r²SCAN predicts that LaCu<sub>2</sub>InO<sub>5</sub> (space group P2<sub>1</sub>/m) has a magnetic moment of 0.00 μB per atom.

linear response in PBEsol predicts that Zr5NbC5 (space group C2/m) has an electron-phonon coupling constant λ of 0.35.